Calculated properties

With DFT-PBE, we obtain for ScInGaN3 in P3m1, trigonal a ΔHf of -0.53 eV/atom.